Computed values

single Ru adatom on Cu(100) covered by one pseudomorphic Zn layer by transition-state theory on PBEsol with r2SCAN+rVV10's prefactor (remark: not checked against measurements; the adatom is metastable, as it's lower once it enters or rearranges the surface; the adatom is partly embedded, or the surface buckles under it; probably depends on the cell's size; functionals disagree on its spin; the added element's arrangement is assumed; the prefactor is assumed, and may be tenfold off) => surface exchange rate per path for the adatom at 25 °C 16000 s⁻¹, surface exchange rate per path for the adatom at 100 °C 750000 s⁻¹, surface exchange rate per path for the adatom at 250 °C 6.2e+07 s⁻¹, surface exchange rate per path for the adatom at 400 °C 7.1e+08 s⁻¹
single Rh adatom on Co_1ML/Rh(111) (pseudomorphic) by transition-state theory on RPBE with PBEsol's prefactor (remark: not checked against measurements; it's partly embedded in the top layer; the added element's arrangement is assumed; the prefactor is assumed, and may be tenfold off) => surface exchange rate per path for the adatom at 25 °C 6.3 s⁻¹, surface exchange rate per path for the adatom at 100 °C 1500 s⁻¹, surface exchange rate per path for the adatom at 250 °C 730000 s⁻¹, surface exchange rate per path for the adatom at 400 °C 2.3e+07 s⁻¹
isolated Cu adatom on Fe(100) by transition-state theory on r2SCAN+rVV10 with RPBE's prefactor (remark: this method missed its lab check on barriers; the prefactor is assumed, and may be tenfold off) => surface exchange rate per path for the adatom at 25 °C 0.023 s⁻¹, surface exchange rate per path for the adatom at 100 °C 15 s⁻¹, surface exchange rate per path for the adatom at 250 °C 26000 s⁻¹, surface exchange rate per path for the adatom at 400 °C 1.6e+06 s⁻¹
isolated Co adatom on Nb(100) by transition-state theory on RPBE with r2SCAN+rVV10's prefactor (remark: the same calculation in r2SCAN+rVV10 missed its lab check on barriers; the prefactor is assumed, and may be tenfold off) => surface exchange rate per path for the adatom at 25 °C 1.1e-11 s⁻¹, surface exchange rate per path for the adatom at 100 °C 5.8e-07 s⁻¹, surface exchange rate per path for the adatom at 250 °C 0.14 s⁻¹, surface exchange rate per path for the adatom at 400 °C 130 s⁻¹